Calculated properties

- Li3Lu2ScTe6 [P-31m]: r2SCAN meta-GGA orientationally averaged electronic relative permittivity εr,∞ 8.327, direction-averaged n(0) 2.886
- RbKAs2F8 [C2]: DFT (PBEsol) orientationally averaged electronic relative permittivity εr,∞ 2.215, direction-averaged n(0) 1.488
- Al4P2AsSb [Pmm2]: DFT (PBEsol) (remark: doubtful) orientationally averaged electronic relative permittivity εr,∞ 9.775, mean phonon thermal conductivity κph at a temperature of 300 K 28.56 W/m·K, Tr(κL)/3 at 300 K with zero isotopic mass variance 28.97 W/m·K, direction-averaged n(0) 3.127
- KLu2NbO6 [C2/m]: r2SCAN+D3(BJ) orientationally averaged electronic relative permittivity εr,∞ 3.924, direction-averaged n(0) 1.981
- Tl2ZnGeS4 [I-42m], at the lattice parameters of Tl2CdGeS4: DFT (PBEsol) (remark: doubtful) orientationally averaged electronic relative permittivity εr,∞ 8.069, direction-averaged n(0) 2.841
- LuGaAl2O6 [R3m]: AK13 orientationally averaged electronic relative permittivity εr,∞ 3.398, direction-averaged n(0) 1.843, birefringence Δn (ne − no) -0.053
- Ba2HfPtO6 [Fm-3m]: r2SCAN meta-GGA orientationally averaged electronic relative permittivity εr,∞ 5.412, direction-averaged n(0) 2.326, birefringence Δn (ne − no) 0.000
- K2CuAuO4 [Amm2]: DFT (PBEsol) (remark: doubtful) orientationally averaged electronic relative permittivity εr,∞ 3.702, direction-averaged n(0) 1.924
- scandium orthovanadate [P2/c], P = 3 GPa: r2SCAN+D3(BJ) orientationally averaged electronic relative permittivity εr,∞ 6.077, direction-averaged n(0) 2.465
- MgB2GeN4 [I-42m]: DFT-LDA orientationally averaged electronic relative permittivity εr,∞ 5.235, direction-averaged n(0) 2.288, birefringence Δn (ne − no) 0.087
- rock-salt barium polonide: r2SCAN meta-GGA orientationally averaged electronic relative permittivity εr,∞ 6.015, direction-averaged n(0) 2.453, birefringence Δn (ne − no) 0.000
- NaO2Cl [Cmcm]: AK13 orientationally averaged electronic relative permittivity εr,∞ 2.268, direction-averaged n(0) 1.506
- ordered Mg0.4Cd0.6Te [I-4m2], +0.8% uniaxial deformation along [100]: DFT (PBEsol) (remark: doubtful) orientationally averaged electronic relative permittivity εr,∞ 7.313, direction-averaged n(0) 2.704
- BaMg2SbBi [Cm]: r2SCAN+D3(BJ) orientationally averaged electronic relative permittivity εr,∞ 9.572, direction-averaged n(0) 3.094
- SrAlInSnO6 [R3], -2% (11-20) biaxial strain: r2SCAN+D3(BJ) orientationally averaged electronic relative permittivity εr,∞ 3.226, direction-averaged n(0) 1.796
- YIn2Cu3O6 [C2/m]: r2SCAN meta-GGA orientationally averaged electronic relative permittivity εr,∞ 4.884, direction-averaged n(0) 2.210